Formula, Symmetry, Case, Functional, Remark, Result
amorphous phase of SnO₂, -, "one N2 molecule, most stable site in a single supercell, center 1.88 Å from the nearest unperturbed host atom, shortest guest–host distance d(N–O) = 2.39 Å, static", r2SCAN+rVV10, "a learned potential made the glass; for the intact gas, which may also react with the glass", net Bader charge on the molecule -0.13 e; internuclear distance of the molecule's bond 1.111 Å; maximum host-atom displacement 0.59 Å; glass-network distortion energy ΔE_dist 0.74 eV
bare Al(111) substrate, -, "ordered monolayer of the amine C12H27N (R-NH2 → RNH2*, R = dodecyl), 1-molecule cell, 4.84 molecules/nm²", BEEF-vdW on rev-vdW-DF2 geometries, "this kind of calculation missed its lab check; such changes were mostly too negative; a thicker slab binds a little more weakly; its size may be too small, as electrons can leak through the layer", Φ_coated − Φ_uncoated -2.42 eV
wurtzite AlN, P63mc, "Hf on Al's site next to Zr on Al's site, charge -1, spin 1/2, about Cs symmetry, nucleus: Al with 4 N at 1.85 to 1.90 Å, 4.12 Å from the atom with the most spin, mean of 2 alike", HSE06, -, ²⁷Al quadrupolar coupling constant -1.91 MHz; quadrupole asymmetry parameter 0.21; integrated spin magnetization in the atom's Voronoi volume 0.031 electrons; p-orbital spin population in the atom's PAW sphere 0.002 electrons; atomic d spin population ρ_d (PAW sphere) 0.004 electrons
reactant complex of the gas-phase reaction Hf(CH3)2Cp2 + Si(OH)3(Si(OH)3) → Hf(Si(OH)3)(CH3)2Cp + Si(OH)3(cyclo[CHCHCHCHCH]), -, "singlet; second reactant: a molecular model of an oxygen vacancy, which is an Si-Si bond; surface modeled: silica", r2SCAN-D4//ωB97X-D3(BJ), not checked against measurements, enthalpy at 298 K with respect to the infinitely separated reactants -27.0 kJ mol⁻¹
"hydroxylated anatase TiO2(001), with 4.7 terminal OH per nm²", -, "reaction O-H* + O-Ti(OMe)3* → (O)2Ti(OMe)2* + MeOH (later ligand exchange; following O-H* + Ti(OMe)4 → O-Ti(OMe)3* + MeOH; the grafted Ti is bonded to one O and one OH of the surface), 1.28 nm² cell", transition-state theory on r2SCAN+rVV10, this method missed its lab check on barriers; may be largely strain; the products lie above the transition state, log10 of k in 1/s for the activated step at a temperature of 100 °C 3.8; log10 of k in 1/s for the activated step at a temperature of 200 °C 5.5; log10 of k in 1/s for the activated step at a temperature of 300 °C 6.6; log10 of k in 1/s for the activated step at a temperature of 400 °C 7.3
cubic GaAs, -, "Bi(Ga), ground-state configuration in each charge state", DD-r2SCAN, -, "diagonal component of the isotropic elastic dipole tensor, P_11 = P_22 = P_33 (charge state 0, positive for lattice expansion) 11.1 eV"
amorphous In-Zn oxide (In:Zn = 1:3), -, "Zn atom (bonded to 4 O; 3.19 Å from the defect) at interstitial H (charge -1; as H on metal; nearest metals Zn at 1.6 Å, Zn at 1.7 Å, Zn at 2.7 Å, In at 2.9 Å and Zn at 3.2 Å)", LAK on r2SCAN geometries, such values missed their lab check; a learned potential made the glass; usually not the lowest form at this charge; includes a lasting rearrangement of the glass, ⁶⁷Zn NQCC (C_Q) 17.4 MHz
Ta₂N, P-3m1, "free-standing 0.47 nm thick (01-11) film, slab of 6 atomic planes cleaved to leave Ta 0.18 Å above the underlying N plane on each face, conduction along [2-1-10] at 300 K", PBEsol + non-self-consistent spin-orbit coupling on rescaled r2SCAN geometries, not checked against measurements; very sensitive to the Fermi level, ballistic conductance per unit width at E − E_F = -0.2 eV 2.63 G₀/nm; ballistic conductance per unit width at E − E_F = -0.1 eV 2.52 G₀/nm; ballistic conductance per unit width at E − E_F = +0.1 eV 3.85 G₀/nm; ballistic conductance per unit width at E − E_F = +0.2 eV 4.38 G₀/nm
amorphous oxide with a metal composition of In:Ga:Zn = 1:1:2, -, "Ga atom (bonded to 4 O; 3.07 Å from the defect) at an O vacancy (charge +2; the missing O was bonded to 1 In and 2 Zn; nearest metals Zn at 2.0 Å, Zn at 2.4 Å, In at 2.7 Å, Ga at 3.1 Å and Ga at 3.5 Å)", r2SCAN, such values missed their lab check; a learned potential made the glass, nuclear quadrupole coupling constant C_Q of ⁷¹Ga 32.3 MHz; η (EFG) 0.60
Nb3 cluster adsorbed on clean alpha-Al₂O₃(0001), -, "most stable cluster geometry obtained, surface reaction not included", rev-vdW-DF2, "the same calculation in r2SCAN+rVV10 missed its lab check; a much lower form may have been missed; the program warned about an electronic state; the heaped form may be barely stable, or a saddle", binding energy per atom relative to free atoms (positive = bound) 5.02 eV
thermal atomic layer deposition of Rh on the (100) face of rhodium from (η5-cyclopentadienyl)bis(η2-ethene)rhodium and then O₂, -, "doses: 10 Pa for 2 s then 100 Pa for 10 s, with 5 s purges", a mean-field microkinetic model on rev-vdW-DF2 (worse than guessing on published processes), "this model missed its lab check; the precursor already loosens a ligand as it lands; the model has no sink for the precursor's carbon, so any that stays limits growth; saturation is unsure, as dense layers rebuild the surface; no growth of Rh, with solid RhO2 favoured; that may be false, as this functional puts deposition too far uphill", net number of Rh atoms deposited per unit area per cycle at 100 °C 0.00 atoms/nm²
"Al(CH₃)₃_ads → Al(CH₃)₂_ads + CH₃_ads on CuAl₂(001) (θ phase, Al termination, 6.8 preadsorbed I/nm²)", -, surface cell area 1.46 nm², harmonic transition-state theory on RPBE//rev-vdW-DF2, "the surface itself rearranges; the layer rearranges into a higher form than its reference, and a lower one may exist; any barrier to entering the layer is left out; only an estimate, as no saddle converged", "common logarithm of the reaction probability per surface collision from the gas phase at 300 °C, layer blocking not included -18.7"
"AB-type thermal ALD process for Ir on Ir(211) (A = Ir(C₂H₄)₂(acac), B = N₂H₄)", -, "doses: 10 Pa for 2 s then 100 Pa for 10 s, with 5 s purges, acac: acetylacetonate", a mean-field microkinetic model on rev-vdW-DF2 (worse than guessing on published processes), "this model missed its lab check; every site acts as a step edge in the model; the model has no sink for the precursor's carbon, so any that stays limits growth; no sign that the precursor is stable; the precursor may go on decomposing, so the real window may end far lower; the film may be impure", upper edge of the ALD window within the scanned range of 50 to 400 °C 400 °C
capture of a free electron by vapor-phase ZnCl(NC₄H₈) with dissociation to ZnCl⁻ + NC₄H₈, -, ligand: pyrrolidino, CCSD(T)//ωB97X-D3(BJ), not checked against measurements, thermodynamic threshold (T = 0 K) 0.93 eV
"OSiMe3/OH-terminated a-SiO₂ (2.1 and 2.1 groups/nm², respectively)", -, "band of the bend of OH bonded to Si (mixed with the Si-O stretch of OH bonded to Si; motion of the slab's own bonds; one mode per cell), cell area 1.5 nm²", rev-vdW-DF2, "not checked against measurements; one small patch, and a learned potential made the glass", surface-normal component of the infrared intensity per cell 0.0 km/mol
reaction Al(N(CH3)2)2(hfac)* → Al(N(CH3)2)(hfac)* + N(CH3)2* on Al/Cu-terminated η2-CuAl(001) (axes b < c < a), -, hfac: hexafluoroacetylacetonate, RPBE//rev-vdW-DF2, this method puts whole depositions too far uphill, reaction energy at infinite separation of the adsorbed species -0.24 eV